DFT results

Formula & Symmetry & Case & Method & Remark & Result \\
\hline
cubic columbium carbide (NbC) & Fm$\bar{3}$m & Mo interstitial defect & RPBE on r2SCAN geometries & not checked against measurements; the ideal crystal is unstable in this method & impurity formation energy of Mo with μ_Mo = E$_{bulk}$(Mo) 9.08 eV \\
low-density amorphous InGaZnO$_4$ (4.75 g/cm³) & - & 96 O atoms, sample 8, generated by quenching, no defect introduced & DFT-r2SCAN & not checked against measurements; a learned potential made the glass & mean initial-state O 1s BE shift of the 3 atoms with 3 In nearest neighbors (vs. the overall O mean) -0.30 eV; average initial-state O 1s binding energy shift of the 3 atoms bonded to 3 In and 1 Zn, relative to the average over all O atoms 0.18 eV; average initial-state O 1s binding energy shift of the 8 atoms bonded to 1 In and 2 Ga, relative to the average over all O atoms 0.19 eV; mean initial-state O 1s BE of the 18 atoms with a first shell of 1 In, 1 Ga and 1 Zn minus that of all O atoms -0.06 eV; mean initial-state O 1s BE of the 7 atoms with a first shell of 1 In, 1 Ga and 2 Zn minus that of all O atoms 0.14 eV; average initial-state O 1s binding energy shift of the 3 atoms bonded to 1 In and 2 Zn, relative to the average over all O atoms -0.46 eV \\
titanium-doped HfO$_2$, antipolar orthorhombic phase (Pbca), dopant concentration 6.25% of cation sites & - & epitaxially strained to the (111) plane of the polar phase at +2% biaxial strain, in its own lowest-energy orientation, single Hf$_{30}$Ti$_2$O$_{64}$ SQS & r2SCAN+rVV10 & not checked against measurements & relative energy with respect to the ferroelectric Pca2_1 film 0.8 meV per formula unit \\
electron-induced heterolytic cleavage CHF$_2$ → CF$_2$⁺ + H⁻ in the gas phase & - & - & CCSD(T)//ωB97X-D3(BJ) & not checked against measurements & 0 K thermochemical threshold energy 13.35 eV \\